Calculated properties

| Crystal | Space group | Method | Result | experiment |
|---|---|---|---|---|
| Sc2PtB6 | Pbam | r2SCAN meta-GGA | reflectance at 450 nm 43 %; reflectance at 550 nm 44 %; reflectance at 633 nm 42 %; reflectance at 650 nm 42 % | - |
| CsNbO(SO4)2 | Pnma | r2SCAN meta-GGA | EFG V_zz (Cs) 7.32 ×10²¹ V/m²; η_Q(Cs) 0.04; magnitude of the Cs quadrupole coupling constant 0.607 MHz; highest-frequency Cs NQR line 0.130 MHz; EFG V_zz (Nb) -4.89 ×10²¹ V/m²; η_Q(Nb) 0.80 | - |
| VCr | Pm-3m | r2SCAN meta-GGA | interband part of Im ε(ω) at a photon energy of 3 eV 36; interband part of Im ε(ω) at a photon energy of 5 eV 8.4 | - |
| Rh2Pt9Ag | P4/mmm | r2SCAN meta-GGA | formation enthalpy -0.01 eV per atom | - |
| VRuRhGa | F-43m | r2SCAN meta-GGA | Ru–Ga nearest-neighbor distance 2.60 angstrom; V–Rh nearest-neighbor distance 2.60 angstrom; V–Ru nearest-neighbor distance 2.60 angstrom | - |
| ScZr2Au | P4mm | r2SCAN meta-GGA | magnetic polarization J 0.11 T; degree of spin polarisation at the Fermi energy 5 % | - |
| MgVIr2 | P4/mmm | r2SCAN meta-GGA | V 3d projected DOS at the Fermi level (states/eV per V atom) 1.07; Ir 5d projected DOS at the Fermi level (states/eV per Ir atom) 0.44 | - |
| Fr2KZrOF5 | I4mm | r2SCAN meta-GGA | number of electrons in occupied 2p states per F atom 5.7; occupied F 2p band center relative to the valence band maximum -3.00 eV | - |
| orthorhombic Tl3PbBr5 | - | r²SCAN+rVV10 | hole effective mass along the b axis 1.5 m0; hole effective mass along the a axis 2.4 m0; m*_h,∥c 2.8 m0 | - |
| Ag3PdF6 | P21/c | r2SCAN meta-GGA | number of electrons in occupied 4d states per Ag atom 9.9; occupied Ag 4d band center relative to the valence band maximum -1.59 eV; number of electrons in occupied 4d states per Pd atom 8.0; occupied Pd 4d band center relative to the valence band maximum -3.40 eV; number of electrons in occupied 2p states per F atom 5.6; occupied F 2p band center relative to the valence band maximum -4.76 eV | - |
| Ba2FeSbO6 | Fm-3m | r²SCAN+U | K/μ 1.69; longitudinal wave velocity 6.42 km/s; shear-wave speed c_s 3.69 km/s; average sound velocity 4.10 km/s; θ_D 515 K; minimal lattice thermal conductivity (k_min) 1.4 W m⁻¹ K⁻¹ | - |
| NiPd3 | Pmm2 | r2SCAN meta-GGA | σ_abs/V for a small spherical nanoparticle in water at λ = 400–700 nm 16 μm²/μm³; σ_abs/V for a small spherical nanoparticle in water at λ = 700–1350 nm 3.7 μm²/μm³ | - |
| Li2CaNbF8 | I-4 | r²SCAN shifted to the HSE06 gap | static index of refraction (electronic only) 1.53; optical permittivity ε_opt 2.33; real part of the complex refractive index at 589 nm 1.54; birefringence in the long-wavelength limit 0.020; double refraction for 589 nm light 0.022; reciprocal dispersive power 75 | - |
| Ba2GaTiS5 | Cmc21 | HSE06 hybrid DFT | highest Ti on-site moment magnitude within atom-centered spheres 0.80 μB | - |
| FeOF | P21/c | r²SCAN+U | formation enthalpy -2.10 eV per atom | - |
| TlCrSnBr6 | P312 | r²SCAN+U+rVV10 | hull distance 74 meV/atom; ρ_calc 4.71 g/cm³; formation energy with SOC -0.846 eV per atom | - |
| Rb3CeSc2Te6 | C2/m | r²SCAN+rVV10 | magnetization M 0.08 μB per atom | - |
| RbC4O2N2H3S | C2/m | r2SCAN meta-GGA | average Rb Bader charge 0.88 e; average C Bader charge 0.84 e; average O Bader charge -1.29 e; average N Bader charge -1.34 e; average H Bader charge 0.38 e; average S Bader charge -0.13 e | - |
| ZnSb | P21/c | r²SCAN+rVV10 | average electron effective mass 0.11 m0 | ZnSb (Pbca): electron mass = 0.15 m_e (density-of-states) |
| Ni4PdPt | Pmmm | r2SCAN meta-GGA | elastic tensor component C11 345 GPa; elastic tensor component C12 163 GPa; elastic tensor component C13 134 GPa; elastic tensor component C22 255 GPa; elastic tensor component C23 191 GPa; elastic tensor component C33 324 GPa | - |
| LaS2 | Pnma | r2SCAN meta-GGA | EFG V_zz (La) 6.66 ×10²¹ V/m²; η_Q(La) 0.91; magnitude of the La quadrupole coupling constant 33.2 MHz; highest-frequency La NQR line 6.47 MHz | - |
| La6NiAs2 | P-62m | r²SCAN+rVV10 | magnetization M 0.00 μB per atom | - |
| C8H12I2N4Se2 | P-1 | HSE06 hybrid DFT | calculated smallest direct gap 3.05 eV; calculated E_g (with SOC) 2.81 eV; calculated spin-orbit-corrected direct band-gap energy 2.89 eV | - |
| Sc3HfSi8 | Pmm2 | r2SCAN meta-GGA | L* 78; colour parameter a* 1; b* 5; colour coordinate C* (CIELAB) 5 | - |